DFT results

Compound & Space group & Theory & Remark & Formation energy referenced to the I4/mcm phases of Ti$_2$Si and Nb$_2$Si [meV/atom] \\
\hline
NbTi$_3$Si$_2$ & Fmm2, No. 42 & HSE & doubtful: it includes the strain energy of another functional's geometry & -23.02 \\